{"compound": "(10-10) hexagonal Cu₃Ge₂La surface", "space_group": "P6₃/mmc", "system": "7.1 Å thin film", "method": "r2SCAN", "surface energy [J/m²]": 1.37}